an O vacancy near the interface of SiO2 on Si(001) (model 2) (1.4 Å into the Si from interface 1, total charge 0, reaction: Si-Si + NH3 → Si-NH2 + H-Si) was studied in HSE06 + transition-state theory with a kT/h prefactor (remark: one path at one site in one model; the bonds that change differ from those named; may include a change elsewhere in the stack; not checked against measurements), where its log10 of the ZPE-corrected forward rate constant in s⁻¹ at 125 °C equals -1.2, its log10 of the ZPE-corrected forward rate constant in s⁻¹ at 400 °C equals 4.8, its log10(k_reverse [s⁻¹]) at 125 °C, incl. ZPE equals 3.0 and its log10(k_reverse [s⁻¹]) at 400 °C, incl. ZPE equals 7.3.
interstitial H in amorphous In-Ga-Zn oxide (In:Ga:Zn = 1:2:1) (32 sampled sites that can trap electrons, Fermi level at the conduction band minimum) was studied in DD-PBE0 (remark: a learned potential made the glass), where its percentage of sites favoring the +1 charge state energetically equals 56 % and its percentage of sites favoring the -1 charge state energetically equals 44 %.